Calculated properties

crystal; symmetry; theory; result
Au2CaGa2Sr; P-3m1, #164; SevenNet-0 (machine-learned potential); lowest zone-centre optic mode frequency (negative when imaginary) 42.10 cm^-1
Co6Ga4MnV; C2/m, #12; PBEsol+SOC; "DOS near EF (about ±0.4 eV) 0.653 states/eV per atom; maximum site-projected spin moment 2.908 Bohr magnetons; largest magnitude of the atomic orbital moment μL 0.021 Bohr magnetons"
Au3Ca6Pd2Sb; Immm, #71; HSE06; "longitudinal wave velocity of the polycrystalline aggregate 3.366 km/s; polycrystalline transverse sound velocity 1.756 km/s; θD from elastic constants 201.7 K"
Hf3RuCN3; Pm-3m; MACE-MPA-0 (machine-learned potential); E_form -1.17 eV atom⁻¹